Calculations on MgMn6Si6 (P6/mmm) with r²SCAN+SOC yield an orbital moment of Mn for c-axis magnetisation of 0.022 μ_B and a Mn orbital magnetic moment (spin quantization axis along a) of 0.016 μ_B.